Calculated properties

third transition state in the aqueous cleavage of the Ge-N bond of GeF3-NH2 (a cluster model of the oxidised surface of a nitride of Ge) by acid hydrolysis with H3O⁺, 3 further explicit waters, etchant at 1 mol/L, associative path; at this point: Ge-O forms by B3LYP-D4/C-PCM => distance between the central Ge and the leaving N 1.942 Å, magnitude of the imaginary frequency ν‡ 108 cm^-1, d(Ge–O) of the forming bond 3.078 Å, angle between the incoming and leaving groups at the reaction center 62 °
third transition state in the aqueous cleavage of the Ge-N bond of GeF3-NHGe(OH)3 (a cluster model of the oxidised surface of a nitride of Ge) by water, 3 further explicit waters, in pure water, associative path; at this point: H transfer by B3LYP-D4/C-PCM => distance between the central Ge and the leaving N 1.893 Å, magnitude of the imaginary frequency ν‡ 900 cm^-1